DFT results

[LAK on r²SCAN geometries] amorphous In-Ga-Zn-O (In:Ga:Zn = 1:2:1), O atom (bonded to 1 In, 2 Ga and 1 Zn at 1.86 to 2.37 Å), quenched sample no. 3, free of defects (remark: such values missed their lab check; a learned potential made the glass): ¹⁷O quadrupole coupling C_Q (eQV_zz/h) = 4.06 MHz
[rev-vdW-DF2 on r²SCAN+rVV10 geometries] OH-containing amorphous SiO2 (OH/Si molar ratio 1/6, cell composition Si36O75H6), reaction Si-O + H2 → Si-H + H-O of one molecule with one Si-O bond, attack at the Si of one SiO4 unit, 1.61 Å bond taken as typical, leaving O shared by 2 Si with a bridging angle of 157° (remark: the same calculation in r2SCAN+rVV10 missed its lab check on reaction energies; the glass is a bond-switching model): reaction energy relative to the gas-phase molecule and the pristine glass (negative = exothermic) = 1.08 eV
[HSE06] V_S in free-standing single-layer GeS, puckered structure (remark: the defect holds the carrier little better than the perfect sheet does; an unsure charge correction; such values missed their lab check): (+/2+) double donor level above the valence band = -0.36 eV, (+/2+) double donor level below the conduction band = 2.82 eV, (+2/+1) charge transition level relative to the vacuum level = -5.95 eV, (2-/-) double acceptor level above the valence band = 2.61 eV, (2-/-) double acceptor level below the conduction band = -0.15 eV, (-1/-2) charge transition level relative to the vacuum level = -2.98 eV
[r²SCAN+rVV10] amorphous Si3N4 with 4.3 NH2 and 4.3 NH per nm², Mo(CO)6 adsorbed on a full inhibitor layer of benzenethiol (bound by PhSH + NH2* → C6H5S* + NH3; 3.4 per nm²), 1.16 nm² cell (remark: not checked against measurements; one patch of a glass that a learned potential made; the slab has a lower form): molecular adsorption energy (negative if bound) = -0.47 eV
[LAK on r²SCAN geometries] amorphous In-Ga-Zn-O (In:Ga:Zn = 2:1:1), O atom (neighbours Ga at 1.84 Å (which has 4 O), In at 2.15 Å (5 O), In at 2.16 Å (6 O); 3.11 Å from the defect) at an O vacancy holding one H (charge -1; as H on metal; the missing O was bonded to 2 In and 1 Ga; nearest metals Ga at 1.5 Å, In at 1.7 Å, In at 2.3 Å, Ga at 3.8 Å and In at 3.9 Å) (remark: such values missed their lab check; a learned potential made the glass; metals trap two of the electrons, and in HSE06 such forms are almost never as stable as charge +1): ¹⁷O quadrupole coupling C_Q (eQV_zz/h) = -3.84 MHz, electric-field-gradient (EFG) asymmetry η = 0.73
[transition-state theory on optB88-vdW//r²SCAN+rVV10] amorphous SiO2 film surface with an areal OH density of 4.1/nm², MoCl5 adsorbed on a full inhibitor layer of butylphosphonic acid (bound by BuPO3H2 + OH* → PC4H10O3* + H2O; 3.4 per nm²), less one molecule per cell,, 1.45 nm² periodic slab, gas held at 10 Pa (remark: not checked against measurements; one patch of a glass that a learned potential made; the slab has a lower form; with estimated vibrations): log10 θ_eq of the intact molecule at 400 °C, neglecting reactions = -0.3
[ωB97M-V//ωB97X-D3(BJ)] gas-phase dissociative ionization e⁻ + CH2NMe2 → MeN=CH2 + CH3⁺ + 2 e⁻, parent molecule: dimethylaminomethyl radical (remark: not checked against measurements): thermodynamic threshold energy at 0 K = 10.61 eV
[r2SCAN] GaN (space group P63mc), ordered alloy with Al on 1 of 6 Ga sites, wurtzite structure, neutral Ga5AlN6 cell of symmetry P31m, in shear on (10-10) along [-12-10], other stresses relaxed: separation of the aluminum–nitrogen neighbours most extended by the load when sheared to 0% strain = 1.888 Å, separation of the aluminum–nitrogen neighbours most extended by the load when sheared to 1.4% strain = 1.891 Å, separation of the aluminum–nitrogen neighbours most extended by the load when sheared to 3.5% strain = 1.896 Å, separation of the aluminum–nitrogen neighbours most extended by the load when sheared to 7% strain = 1.904 Å, separation of the aluminum–nitrogen neighbours most extended by the load when sheared to 10.5% strain = 1.912 Å, separation of the aluminum–nitrogen neighbours most extended by the load when sheared to 14% strain = 1.921 Å
[optB88-vdW//rev-vdW-DF2] CH4 on the (111) surface of platinum (remark: the same calculation in rev-vdW-DF2 missed its lab check on binding energies): Gibbs free energy change on adsorption (harmonic) at 200 °C and 10 Pa = 0.63 eV, Gibbs free energy change on adsorption (harmonic) at 300 °C and 10 Pa = 0.78 eV, Gibbs free energy change on adsorption (harmonic) at 400 °C and 10 Pa = 0.94 eV
[HSE06] interstitial H in a-InGaZnO4 cooled at a rate of 3 K ps⁻¹, averaged across sites (remark: a learned potential made the glass; not checked against measurements; the RPA puts such levels lower in energy; some of its traps are shallow in r2SCAN, and may ionise in a larger cell): (-/+) transition level below the conduction band = -0.78 eV, E_CBM − ε(+1/-1), with any energy-lowering hop made in each charge state = -0.77 eV
[harmonic transition-state theory on RPBE//rev-vdW-DF2] H loss from cyclo[CH2CH2CH2CH2CH2]* to the surface, giving cyclo[CH2CH2CH2CH2CH]* + H*, on Mo(111) (remark: the reactant is unbound in this method, so this means little): log₁₀ of the forward rate constant k_f (s⁻¹) at 200 °C = 6.3, log₁₀ of the forward rate constant k_f (s⁻¹) at 300 °C = 7.2, log₁₀ of the forward rate constant k_f (s⁻¹) at 400 °C = 7.8
[PBE0-D3(BJ)/SMD//B3LYP-D4] the aqueous reaction H2O2 + InCl2(PH2)(H2O) → H2O + InCl2(OPH2)(H2O), undissociated molecules at 1 mol/L in pure water, no explicit solvent (remark: checked against only a few measurements): ΔG_rxn at 25 °C = -269.6 kJ mol⁻¹